Simulation summary

According to optB88-vdW, Ti₂Rh intermetallic [I4/mcm, tetragonal] has a density of electronic states g(E) within roughly 0.2 eV on either side of the Fermi level of 1.765 states/eV per atom.

At the r²SCAN level, Cu (copper) [Fm3̄m, cubic] shows a density of electronic states g(E) within roughly 0.2 eV on either side of the Fermi level of 0.285 states/eV per atom, an average electron speed at the Fermi level of 11.42 10⁵ m/s, a Voigt–Reuss–Hill shear modulus of 57.65 GPa, a Young's modulus E in the Hill approximation of 154.8 GPa, an elastic stiffness coefficient c11 of 201.9 GPa and an elastic stiffness coefficient c12 of 144.6 GPa. Experimentally, it has a shear modulus of 45.5 GPa (polycrystal, 293 K), a Young's modulus of 123 GPa (approximate value), a C11 of 170 GPa (fcc, single crystal, listed beside 0 K calculations) and a C12 of 123 GPa (fcc, single crystal, 298 K).